near-interface Sn_Ga plus H in an a-HfO2/a-InGaZnO4 stack, 6.2 Å into the amorphous InGaZnO4 from interface 1 by r²SCAN (remark: one site in one model; one charge is only metastable; the same calculation in HSE06 missed its lab check) => (+2/+1) charge transition level above the VBM of amorphous InGaZnO4 2.55 eV
V_O near the a-SiO2/a-InGaZnO4 interface, 4.3 Å into the amorphous InGaZnO4 from interface 2, at a site bonded to 4 Zn by HSE (remark: one site in one model; one charge is only metastable; the glass itself may hold the carrier; a nearby site is lower; a lower state of another sort isn't counted; includes a wider rearrangement of the stack; not converged with the cell's size; a lower structure may be missing; this method missed its lab check) => (+2/0) charge transition level above the VBM of amorphous InGaZnO4 2.71 eV, (+2/0) charge transition level below the CBM of amorphous InGaZnO4 -0.09 eV, (+2/0) charge transition level above the VBM of amorphous SiO2 3.88 eV, (+2/0) charge transition level below the CBM of amorphous SiO2 3.59 eV